Calculated properties

the reaction SiH2I2* → SiHI2* + H* on Co/Si-terminated CoSi(100) precovered with 4.3 PF3 per nm², 1.17 nm² cell by rev-vdW-DF2 -> transition-state Si–H bond length for the bond being broken 2.30 Å, imaginary frequency of the transition state (magnitude, rigid slab) 407 cm-1, net atomic Bader charges summed over the adsorbate in the transition state -0.01 e, ΔZPE‡ (forward) -0.07 eV
the reaction SiH4* + F* → SiH3* + HF* on Rh(111) precovered with 11.9 F per nm², 1.01 nm² cell by rev-vdW-DF2 (remark: a lower path, on which other bonds change too, may exist) -> transition-state Si–H bond length for the bond being broken 1.93 Å, H-F bond length in the transition state (forming bond) 1.46 Å, imaginary frequency of the transition state (magnitude, rigid slab) 363 cm-1, net atomic Bader charges summed over the adsorbate in the transition state 0.12 e, ΔZPE‡ (forward) -0.06 eV